* B2 RuAl, V_{Al}×, 32-atom host supercell: r2SCAN mean outward shift of the defect site's first shell of neighbours -0.075 Å, largest shift of a host atom 0.075 Å
* gallium phosphide (GaP) (R-3m), V_{Ga}×, 28-atom host supercell: LDA mean outward shift of the defect site's first shell of neighbours -0.039 Å, largest shift of a host atom 0.480 Å
* Sr2LaRuO6 (R-3), neutral La-on-Sr antisite, 30-atom cell: PBEsol (remark: not the ground state) mean outward shift of the defect site's first shell of neighbours -0.100 Å, largest shift of a host atom 0.108 Å
* intermetallic Ag6InSn (Pmm2), V_{Sn}×, 32-atom host supercell: PBE mean outward shift of the defect site's first shell of neighbours -0.067 Å, largest shift of a host atom 0.124 Å
* zinc-blende InSb, V_{In}×, 32-atom host supercell: r2SCAN mean outward shift of the defect site's first shell of neighbours -0.393 Å, largest shift of a host atom 0.393 Å
* Hf3As2S3 (P-62m), V_{As}×, 24-atom host supercell: r2SCAN mean outward shift of the defect site's first shell of neighbours 0.236 Å, largest shift of a host atom 0.349 Å
* Pt2GeSi (Pmma), V_{Si}×, 32-atom host supercell: PBEsol mean outward shift of the defect site's first shell of neighbours 0.084 Å, largest shift of a host atom 0.151 Å
* hexagonal Ni2P, V_{Ni}× (4-fold site), 27-atom host supercell: PBEsol mean outward shift of the defect site's first shell of neighbours -0.085 Å, largest shift of a host atom 0.130 Å